With r2SCAN, we obtain for a substitutional W impurity at the Hf site (W_{Hf}) in HfZrV4 [F-43m] (1 in 4) a unit cell dimension a of 7.269 Å, an average distance from the impurity site to the 16 nearest atoms of 2.988 Å and a ΔV/V (per-atom volumes) of -1.622 %. With rVV10, we obtain for a 2D sheet of LaBrI2 [Cmcm] (1 layer) an energy of cleavage of 0.27 J m⁻². Calculations on YNi4Ga2Al [R-3m] with HSE06 yield a computed energy band gap of 0.00 eV. With r2SCAN, we obtain for a substitutional vanadium impurity at the Ag site in chalcopyrite silver aluminum selenide [I-42d] (10% V) a total spin magnetic moment of the cell of 3.929 μ_B and a largest single-site spin moment (m_max) of 2.998 μ_B. With PET-OMat-S (machine-learned potential), we obtain for a neutral vacant Si site (Va_{Si}) (next to 2 Ge and 2 Si) in SiGe [P2_1/m] (48-atom cell, Ge-rich) a formation energy of 2.23 eV. Calculations on a substitutional Si impurity at the Ga site (Si_{Ga}) in LaRh2GaGe [I4mm] (1 in 5) with r2SCAN+SOC (remark: doubtful: it includes the strain energy of another functional's geometry) yield an energy of substitution of -0.60 eV. With r2SCAN+rVV10, we obtain for a substitutional Mo impurity at the Hf site (Mo_{Hf}) in 1T-hafnium diselenide (1 in 9) a total spin magnetic moment of the cell of 2.047 μ_B and a largest single-site spin moment (m_max) of 1.683 μ_B. Calculations on Ni4Au3In3 [P2/m] with optB88-vdW yield a density of electronic states g(E) within roughly 0.4 eV on either side of the Fermi level of 0.610 states/eV per atom. With r2SCAN+SOC, we obtain for a substitutional Ga impurity at the Au site (Ga_{Au}) in Au2Cu [I4/mmm] (1 in 18) a density of electronic states g(E) within roughly 0.4 eV on either side of the Fermi level of 0.299 states/eV per atom. Calculations on a substitutional S impurity at the Se site (S_{Se}) in B4 magnesium selenide (6.25% S) with sX-LDA yield a computed max. energy gap near E_F of 3.150 eV and a computed electronic gap between occupied and empty levels of 3.150 eV. As measured, undoped MgSe (zinc blende, F-43m) has a band gap of 4.05 eV (300 K). Calculations on the (110) surface of Rb2Te5 [C2/m] (13.5 Å film) with PBEsol yield a computed energy band gap of 0.64 eV. With SevenNet-0 (machine-learned potential), we obtain for Li2SnS3 [Cc] a shear modulus (VRH average) of 12.40 GPa, a Young's modulus (Voigt–Reuss–Hill average) of 32.16 GPa, a highest Gamma-point phonon wavenumber of the calculated cell of 345.6 1/cm, a ν (Hill average) of 0.297, a polycrystalline longitudinal sound velocity of 3.935 km s⁻¹ and an aggregate shear-wave velocity V_S of 2.114 km s⁻¹. Calculations on La2PtAs2(10-10) surface [P6_3/mmc] (3.8 Å film) with r2SCAN yield a conduction band minimum below the vacuum level of 2.63 eV. With r2SCAN+rVV10, we obtain for a substitutional Al impurity at the vanadium site (Al_{V}) in MoVTe4 [P-3m1] (1 in 6) a unit cell dimension a of 3.590 Å, a lattice parameter c of 28.12 Å, an average distance from the impurity site to the 6 nearest atoms of 2.782 Å and a ΔV/V (per-atom volumes) of 0.934 %. With r2SCAN+SOC, we obtain for the (110) surface of LaPtAs [I41md] (5.9 Å film) a computed energy band gap of 0.33 eV. With PET-OMAD-S (machine-learned potential), we obtain for Sn6Ge2Te3Se5 [I4/mmm] a formation energy from the elements of -0.31 eV per atom. With MACE-MPA-0 (machine-learned potential), we obtain for FeRh3Al2 [P4/mmm] a bulk modulus of 208 GPa. Calculations on a neutral In vacancy in Sc4InGaN2 [P-6m2] (32-atom cell) with PBEsol yield a density of electronic states g(E) within roughly 0.4 eV on either side of the Fermi level of 0.568 states/eV per atom. Calculations on a neutral Co vacancy (next to 6 Co, 4 Ga and 4 Ge) in Co3Ga2Ge [Cmmm] (24-atom cell) with HISS yield a density of electronic states g(E) within roughly 0.4 eV on either side of the Fermi level of 0.220 states/eV per atom, a spin polarisation near the Fermi level of -9.80 %, a total spin magnetic moment of the cell of 11.36 μ_B and a largest single-site spin moment (m_max) of 1.621 μ_B. With HSE03, we obtain for P substituting for Se in PdSiS2Se [C2/m] (1 in 6) a computed max. energy gap near E_F of 1.202 eV, a computed electronic gap between occupied and empty levels of 1.202 eV, a total spin magnetic moment of the cell of 1 μ_B and a largest single-site spin moment (m_max) of 0.288 μ_B. With LDA, we obtain for InBiTe2(11-20) surface [R3m] (13.1 Å film) a VBM depth below vacuum of 4.78 eV. With HSE06, we obtain for Li3MgRh4Zn4 [Cm] (remark: doubtful: it includes the strain energy of another functional's geometry) a mixing enthalpy with respect to Amm2 MgRhZn and Amm2 LiRhZn of 16.37 meV per atom. With revPBE0, we obtain for a substitutional Mo impurity at the Cu site (Mo_{Cu}) in chalcopyrite CuBS2 (1 in 10) a total spin magnetic moment of the cell of 1 μ_B and a largest single-site spin moment (m_max) of 0.450 μ_B. With WC, we obtain for Ta substituting for Mo in Al2MoO6 [P42/mnm] (1 in 4) (remark: doubtful: it includes the strain energy of another functional's geometry) an energy of substitution of -1.75 eV.